First-principles data

ZnAgAuPt (P4mm); PBEsol; E_f: -0.24 eV per atom
CdPo(110) (F-43m), 11.8-Å-thick slab; HSE06; ionization energy: 5.25 eV